[HSE03] MoO3, ultrathin sheet: theoretical VBM–CBM gap = 2.9 eV
[optB88-vdW] ordered SnSe0.5Te0.5 (R-3m): theoretical VBM–CBM gap = 0.0 eV
[PBE] TiHfCN (P4/mmm), +1.6% [001] uniaxial strain: theoretical VBM–CBM gap = 0.0 eV
[PBE+D3(BJ)] Cd2ZnCl6 (C2/m), +0.8% (010) biaxial strain: theoretical VBM–CBM gap = 3.6 eV